Computed values

Crystal; Space group; Case; Method; Remark; Result
Ta4C2SiGe; P-6m2; -; PBEsol; -; "lowest Γ-point phonon frequency excluding acoustic modes (imaginary reported as negative) 81.51 cm⁻¹; ρ_ab (phonon-limited, 300 K) 17.54 μΩ cm; phonon resistivity ρ_ph parallel to c at T = 300 K 17.64 μΩ cm; electron-phonon mass enhancement parameter λ 0.361; electronic mean free path ℓ at 300 K 8.984 nm"
ScLaPt2Al2; P-3m1; -; HSE06; -; lowest Γ-point phonon frequency excluding acoustic modes (imaginary reported as negative) 65.21 cm⁻¹
tetradymite-type Sb2SeTe2; R-3m; +2.25% shear strain between [1-100] and [0001]; optPBE-vdW; -; lowest Γ-point phonon frequency excluding acoustic modes (imaginary reported as negative) 41.25 cm⁻¹
MoRuAu; I4mm; -; HSE06; -; lowest Γ-point phonon frequency excluding acoustic modes (imaginary reported as negative) 93.47 cm⁻¹
Ca4AuZn; P4/mmm; -; PET-OMat-S (machine-learned potential); -; lowest Γ-point phonon frequency excluding acoustic modes (imaginary reported as negative) 41.43 cm⁻¹
KLiBe2Sb2; P-3m1; -; PBEsol; -; lowest Γ-point phonon frequency excluding acoustic modes (imaginary reported as negative) 46.79 cm⁻¹
InGaAl2N4; P-42m; -; PBEsol; -; "lowest Γ-point phonon frequency excluding acoustic modes (imaginary reported as negative) 152.9 cm⁻¹; Tr(κ_L)/3 at 300 K 85.05 W/mK; basal-plane (⊥ c) lattice thermal conductivity at T = 300 K 92.47 W/mK; κ_L along the c axis at 300 K 70.21 W/mK; isotropic average of the lattice thermal conductivity tensor at 300 K in the absence of isotopic disorder 86.74 W/mK"
GeSi4C5; I-4; -; PBEsol; -; "lowest Γ-point phonon frequency excluding acoustic modes (imaginary reported as negative) 276.4 cm⁻¹; mean high-frequency relative permittivity 7.290; Tr(κ_L)/3 at 300 K 157.6 W/mK; basal-plane (⊥ c) lattice thermal conductivity at T = 300 K 161.9 W/mK; isotropic average of the lattice thermal conductivity tensor at 300 K in the absence of isotopic disorder 191.9 W/mK; orientationally averaged refractive index in the long-wavelength limit 2.700"
SrMgZnGa2; I-4m2; +1.5% (110) biaxial strain; r2SCAN; -; lowest Γ-point phonon frequency excluding acoustic modes (imaginary reported as negative) 92.88 cm⁻¹
Cd4SnSe3Te2; R3m; -; PBEsol; -; lowest Γ-point phonon frequency excluding acoustic modes (imaginary reported as negative) 36.39 cm⁻¹
B19 TiAu martensite; -; -1% (100) biaxial strain; HSE06; -; lowest Γ-point phonon frequency excluding acoustic modes (imaginary reported as negative) 78.18 cm⁻¹
MgRu2Al3; P4/mmm; -; PET-OMAD-S (machine-learned potential); -; lowest Γ-point phonon frequency excluding acoustic modes (imaginary reported as negative) 111.1 cm⁻¹
CaLaAgTe3; P21/m; -; PET-OMat-S (machine-learned potential); -; "lowest Γ-point phonon frequency excluding acoustic modes (imaginary reported as negative) 38.19 cm⁻¹; Tr(κ_L)/3 at 300 K 1.050 W/mK; isotropic average of the lattice thermal conductivity tensor at 300 K in the absence of isotopic disorder 1.056 W/mK"
ScPdCuGe2; I-4m2; -2.4% biaxial strain in the (001) plane; r2SCAN; -; lowest Γ-point phonon frequency excluding acoustic modes (imaginary reported as negative) 96.94 cm⁻¹
2H-SiGe; -; [11-20], [0001] shear strain component = +1.2%; PBEsol; -; lowest Γ-point phonon frequency excluding acoustic modes (imaginary reported as negative) 66.09 cm⁻¹
gamma TiAl; -; [001], [110] shear strain component = +2.4%; r2SCAN; -; lowest Γ-point phonon frequency excluding acoustic modes (imaginary reported as negative) 273.9 cm⁻¹
MoTa2NbC4; Pmmm; -; PET-OMAD-S (machine-learned potential); -; lowest Γ-point phonon frequency excluding acoustic modes (imaginary reported as negative) -72.39 cm⁻¹
AgAlS2; P3m1; +1% (10-10) biaxial strain; LDA; -; lowest Γ-point phonon frequency excluding acoustic modes (imaginary reported as negative) 48.14 cm⁻¹
TaPt2SSe5; P3m1; +1.6% (0001) biaxial strain; r2SCAN+D3(BJ); -; lowest Γ-point phonon frequency excluding acoustic modes (imaginary reported as negative) 21.12 cm⁻¹
NiAl2; Fm-3m; -; r2SCAN; -; lowest Γ-point phonon frequency excluding acoustic modes (imaginary reported as negative) 278.6 cm⁻¹
Ga2CS; I-42d; -; PET-OMat-S+D3(BJ) (machine-learned potential); -; lowest Γ-point phonon frequency excluding acoustic modes (imaginary reported as negative) 111.7 cm⁻¹
CsRb2AuF4; Imm2; -; r2SCAN; -; "lowest Γ-point phonon frequency excluding acoustic modes (imaginary reported as negative) -179.7 cm⁻¹; mean high-frequency relative permittivity 2.572; orientationally averaged refractive index in the long-wavelength limit 1.604"
tetragonal YC2; I4/mmm; -; HISS; -; lowest Γ-point phonon frequency excluding acoustic modes (imaginary reported as negative) 337.8 cm⁻¹
Mn2B; I4/mcm; -; HSE06; -; lowest Γ-point phonon frequency excluding acoustic modes (imaginary reported as negative) -86.44 cm⁻¹
AgCdIrH6; F-43m; -; vdW-DF2; -; lowest Γ-point phonon frequency excluding acoustic modes (imaginary reported as negative) -361.6 cm⁻¹
Ta2PdSi2; Immm; -; HSE03; -; lowest Γ-point phonon frequency excluding acoustic modes (imaginary reported as negative) 76.72 cm⁻¹
SrRuP; P4/nmm; -1.6% (001) biaxial strain; SevenNet-0 (machine-learned potential); -; lowest Γ-point phonon frequency excluding acoustic modes (imaginary reported as negative) 64.76 cm⁻¹
Zr3Si3N8; R-3m; -; r2SCAN; -; lowest Γ-point phonon frequency excluding acoustic modes (imaginary reported as negative) 131.8 cm⁻¹
In2O3; P63/mmc; under 2 GPa pressure; SevenNet-l3i5 (machine-learned potential); -; lowest Γ-point phonon frequency excluding acoustic modes (imaginary reported as negative) 64.99 cm⁻¹
TiV2S3Se3; P3m1; -; rVV10; -; lowest Γ-point phonon frequency excluding acoustic modes (imaginary reported as negative) 27.47 cm⁻¹
HfO2; P42/nmc; at 7.5 GPa; PBEsol; -; lowest Γ-point phonon frequency excluding acoustic modes (imaginary reported as negative) 112.8 cm⁻¹
RuZnGa2; P4/mmm; -; PET-OMAD-S (machine-learned potential); doubtful: it relaxed to a cell whose proportions differ from the given one's by over 8%; lowest Γ-point phonon frequency excluding acoustic modes (imaginary reported as negative) 122.4 cm⁻¹